r2SCAN+rVV10 with HSE06 band edges predicts that monoclinic LuTaO4(010) with a hexagonal MoC(10-11) overlayer (remark: this method failed a lab check: a barrier's change between two metals on one substrate) has an electron barrier of 0.480 eV and a hole barrier of 5.23 eV.